At the DFT-LDA level, NaTaO₃ (sodium metatantalate) (R3c) shows a calculated density of 7.244 g cm⁻³, a lattice parameter a of 5.439 Å, a cell parameter along the c axis of 13.53 Å and an average distance between Ta and its 6 nearest neighbours of 1.973 Å. When NaTaO3 (perovskite type, Pnma) is measured, the density is 7.119 g/cm³ (X-ray cell volume).

According to DFT-LDA, a (010) slab of CoMnP (Pnma) (d_slab = 5.1 Å) has a largest local spin magnetic moment μ_spin of 3.207 Bohr magnetons.